1. CuMg2V2O8 (P21/c): Boltzmann equation in r2SCAN+U wave-like tunneling fraction of the lattice thermal conductivity at 300 K from the Boltzmann transport equation with r2SCAN+U 7.58 %, average frequency-normalised phonon broadening at 300 K from r2SCAN+U Boltzmann transport calculations 1.57 %
2. CuMnCl3 (R-3): Boltzmann equation in r2SCAN+U+rVV10 wave-like tunneling fraction of the lattice thermal conductivity at 300 K from the Boltzmann transport equation with r2SCAN+U 9.69 %, average frequency-normalised phonon broadening at 300 K from r2SCAN+U Boltzmann transport calculations 6.22 %
3. Mn3(BO3)2 (Pnnm): Boltzmann equation in r2SCAN+U wave-like tunneling fraction of the lattice thermal conductivity at 300 K from the Boltzmann transport equation with r2SCAN+U 11.12 %, average frequency-normalised phonon broadening at 300 K from r2SCAN+U Boltzmann transport calculations 2.79 %
4. Cu3MgV4O14 (P1): Boltzmann equation in r2SCAN+U wave-like tunneling fraction of the lattice thermal conductivity at 300 K from the Boltzmann transport equation with r2SCAN+U 40.90 %, average frequency-normalised phonon broadening at 300 K from r2SCAN+U Boltzmann transport calculations 5.08 %
5. MnLiCs2O4 (Cmc2_1, no. 36): Boltzmann equation in r2SCAN+U wave-like tunneling fraction of the lattice thermal conductivity at 300 K from the Boltzmann transport equation with r2SCAN+U 16.51 %, mean relative phonon linewidth at 300 K (r2SCAN+U) 4.3 %
6. NiCrO4·H2O (C2/c, no. 15): Boltzmann equation in r2SCAN+U wave-like tunneling fraction of the lattice thermal conductivity at 300 K from the Boltzmann transport equation with r2SCAN+U 11.12 %, mean relative phonon linewidth at 300 K (r2SCAN+U) 2.8 %
7. Nb2CoO6 (Pbcn, no. 60): Boltzmann equation in r2SCAN+U wave-like tunneling fraction of the lattice thermal conductivity at 300 K from the Boltzmann transport equation with r2SCAN+U 11.66 %, average frequency-normalised phonon broadening at 300 K from r2SCAN+U Boltzmann transport calculations 2.00 %
8. VLiOF3 (P2_1, no. 4): Boltzmann equation in r2SCAN+U wave-like tunneling fraction of the lattice thermal conductivity at 300 K from the Boltzmann transport equation with r2SCAN+U 20.00 %, average frequency-normalised phonon broadening at 300 K from r2SCAN+U Boltzmann transport calculations 6.50 %